Computed values

| Crystal | Space group | Case | Functional | Result |
|---|---|---|---|---|
| Al2Cu2La | I4/mmm | - | r²SCAN | nearest neighbours (Cu–Al) 2.52 Å; nearest neighbours (La–Cu) 3.20 Å |
| BiCdSr2Sb | Cmc2_1 | - | r2SCAN+rVV10 | electrons per atom (filled shells, Sb 5s) 1.8; band centre from the valence band top (filled shells, Sb 5s) -8.90 eV; electrons per atom (filled shells, Sb 5p) 4.8; band centre from the valence band top (filled shells, Sb 5p) -1.85 eV |
| Pt2FeHf | P4/mmm | - | r²SCAN | states at the Fermi level per eV per atom of its element (Hf 5d) 0.25; states at the Fermi level per eV per atom of its element (Fe 3d) 0.64; states at the Fermi level per eV per atom of its element (Pt 5d) 0.17 |
| NiTbGe3 | Cmmm | - | r²SCAN | mean Bader basin volume (Tb) 17.0 Å³; mean Bader basin volume (Ni) 14.0 Å³; mean Bader basin volume (Ge) 19.4 Å³ |
| Pt2BaGe | Pnma | - | r²SCAN | volume 22.9 Å³/atom |
| Os4SrSb12 | Im-3 | 189Os Mössbauer resonance | r²SCAN | isomer shift against a source of ¹⁸⁹Ir (Os) 0.78 mm/s |
| Rb11O5Br | C2/m | - | r2SCAN+rVV10 shifted to the HSE06 gap | computed onset above band gap 0.32 eV; onset of direct absorption at 10 per μm 2.38 eV; direct absorption at 589 nm 4.7 per μm; efficiency of an ideal solar cell 0.5 μm thick by direct absorption 20.9 % |
| VNbO4 | P2_1/c | - | r2SCAN+U shifted to the HSE06 gap | computed onset above band gap 0.18 eV; onset of direct absorption at 10 per μm 2.65 eV; direct absorption at 589 nm 0.00 per μm; efficiency of an ideal solar cell 0.5 μm thick by direct absorption 17.6 % |
| Sr2RhIr3Sb4 | P-4m2 | - | HSE | sizes of the largest moments within atomic spheres (Rh) 0.44 μB; sizes of the largest moments within atomic spheres (Ir) 0.27 μB |
| Cu5Pt2 | C2/m | - | r²SCAN | interband ε2 (0.5 eV) 78; interband ε2 (0.75 eV) 39; interband ε2 (1 eV) 32; interband ε2 (1.25 eV) 31; interband ε2 (1.5 eV) 26; interband ε2 (2 eV) 18 |
| K5Cs2O2Cl3 | I4/mmm | - | r2SCAN+rVV10 | formation energy -1.75 eV/atom |
| SrLaGe4 | I-4m2 | - | r²SCAN | width of hyperbolic range 0.00 eV; mean interband ε2 from 800 to 2500 nm 31 |
| Ga2Cu2PtLa | Cmmm | - | r²SCAN | mean Bader basin volume (La) 21.4 Å³; mean Bader basin volume (Pt) 23.5 Å³; mean Bader basin volume (Cu) 14.8 Å³; mean Bader basin volume (Ga) 14.5 Å³ |
| AlIrRhTi | F-43m | - | r²SCAN | site moments (Ti) 0.14 μB; site moments (Rh) 0.46 μB; site moments (Ir) 0.21 μB |
| CuLi3F7 | Cm | - | HSE | computed least direct gap 0.99 eV |
| AuSbAs2 | C2/m | 121Sb Mössbauer resonance | r²SCAN | isomer shift against InSb (Sb) -2.96 mm/s; quadrupole coupling (Sb) 5.46 mm/s; field gradient Vzz (Sb) -12.5 ×10²¹ V/m²; field gradient's asymmetry (Sb) 0.27 |